DFT results

Q: What does WC give for LaZn2GaGe [No. 44]?
A: The calculated band gap Eg is 0.00 eV.

Task: estimate the SG4 result for HfTa4C3N [No. 8].
Answer: formation energy from the elements -0.84 eV/atom

Task: estimate the HSE06 result for Cl substituting for Te in Ga2Se2Te [I41md] (1 in 8).
Answer: calculated maximum gap around the Fermi energy 1.822 eV and calculated electronic gap between occupied and empty levels 0.000 eV

Q: What does r²SCAN give for the (11-20) surface of Hg2ZnSe3 [P3m1] (6.3 Å film)?
A: The specific surface energy is 0.25 J/m².

Task: estimate the rev-vdW-DF2 result for neutral antisite Zn on the Al sublattice (5-fold site) in Ca2MgZn4Al3 [No. 115] (vs. pure elements, 30 atoms/cell) (remark: doubtful: it includes the strain energy of another functional's geometry).
Answer: defect formation enthalpy ΔHf 0.06 eV

Task: estimate the PBEsol result for S substituting for Te (next to 4 Ba and 2 La) in BaLaTe2 [P4/mmm] (1 in 16).
Answer: substitution energy -0.72 eV

Task: estimate the PBEsol result for TaMoCo4Pt2 [No. 38].
Answer: lattice parameter a 4.197 Å, unit cell dimension b 5.374 Å and lattice constant c 8.965 Å

Q: What does MACE-MPA-0 (machine-learned potential) give for the neutral Al vacancy in Hf3Au2CuAl3 [No. 157] (vs. pure elements, 27 atoms/cell)?
A: The defect formation enthalpy ΔHf is 2.18 eV.

Q: What does HSE06 give for the (1 0 0) face of FrCdP [No. 129] (thickness t = 6.7 Å)?
A: The calculated band gap Eg is 0.88 eV.

Task: estimate the PBEsol result for the (1 0 0) face of Ba3Ge4 [No. 71] (thickness t = 10.6 Å).
Answer: specific surface energy 0.49 J/m²

Task: estimate the r²SCAN result for Zr3TiO8 [No. 6].
Answer: mean Ti–neighbor distance (6 nearest neighbors) 2.002 Å and mean Zr–neighbor distance (6 nearest neighbors) 2.100 Å

Task: estimate the SevenNet-l3i5 (machine-learned potential) result for Ti3PdNi3P4 [No. 6].
Answer: Hill-averaged shear modulus GH 63.76 GPa, Young's modulus (Voigt–Reuss–Hill average) 168.6 GPa, highest zone-center phonon frequency of the computed cell 403.2 cm⁻¹, ν_VRH 0.323, longitudinal sound velocity vl (polycrystalline) 6.347 km/s and transverse elastic wave velocity in the polycrystal 3.248 km/s

Task: estimate the PBEsol result for a slab model of the (100) surface of ScAu8Ag2 (film thickness ~14 Å, plane indexed on the ordered lattice, Li replacing the outermost Ag atoms) (remark: doubtful).
Answer: electronic density of states near the Fermi level (within about 0.2 eV) 0.264 states/eV per atom

Task: estimate the SevenNet-l3i5 (machine-learned potential) result for RuIr2Co2 [No. 164].
Answer: K0 264 GPa

Q: What does rVV10 give for an ultrathin sheet of WMoS2Te2 [No. 10] (3 ML)?
A: The cleaving energy is 0.49 J/m².

Task: estimate the r2SCAN+rVV10 result for YBiO2Se [No. 63].
Answer: mh* (harmonic average over directions) 0.628 m0 and enthalpy of mixing ΔH_mix from the I4/mmm end members Bi2O2Se and Y2O2Se 8.756 meV per atom

Task: estimate the HSE06 result for the (1 0 0) face of EuPdGe3 [No. 107] (thickness t = 4.4 Å).
Answer: calculated band gap Eg 0.00 eV

Task: estimate the SevenNet-l3i5 (machine-learned potential) result for Ba3La2Y2O9 [No. 146].
Answer: C44 30.88 GPa, highest zone-center phonon frequency of the computed cell 605.0 cm⁻¹, enthalpy of mixing ΔH_mix from the R3 end members Ba3Y4O9 and Ba3La4O9 -4.253 meV per atom, ν_VRH 0.308, longitudinal sound velocity vl (polycrystalline) 5.097 km/s and transverse elastic wave velocity in the polycrystal 2.686 km/s

Q: What does PBEsol give for SrGaSb [No. 62]?
A: The mean atomic volume is 29.6 A^3/atom.

Task: estimate the r²SCAN result for the (1 0 0) face of Ta2Mo [No. 12] (thickness t = 8.0 Å).
Answer: electronic density of states near the Fermi level (within about 0.2 eV) 1.032 states/eV per atom

Task: estimate the PBEsol result for a neutral P vacancy in Hf3P [Cmcm] (24-atom cell).
Answer: electronic density of states near the Fermi level (within about 0.4 eV) 0.758 states/eV per atom

Q: What does LDA give for Ga replacing Si in cadmium silicon diphosphide chalcopyrite (sublattice concentration 1/8) (remark: doubtful: it includes the strain energy of another functional's geometry)?
A: The substitution energy is 0.78 eV.

Q: What does HSE06 give for the (1 0 0) face of YCo2BGe [No. 107] (thickness t = 7.4 Å) (remark: doubtful: it includes the strain energy of another functional's geometry)?
A: The specific surface energy is 2.12 J/m².

Task: estimate the HISS result for the (0 0 1) face of YWN2 [No. 62] (thickness t = 10.4 Å) (remark: doubtful: it includes the strain energy of another functional's geometry).
Answer: specific surface energy 2.64 J/m²